DFT results

Within PBEsol on HSE06 geometries, a Mo-for-Al substitution in α-Al₂O₃ (space group No. 167) (charge -1, spin 1, about C3 symmetry, nucleus: O with 4 Al at 1.85 to 1.98 Å, 3.8 Å from the atom with the most spin, mean of 3 alike) is found to have an isotropic ¹⁷O hyperfine coupling a of -1.42 MHz, an axial ¹⁷O hyperfine coupling b (A∥ = a + 2b) of -0.23 MHz, a quadrupole coupling eQVzz/h of ¹⁷O of 2.22 MHz and a net spin on the atom (in its Voronoi cell) of 0.001 electrons.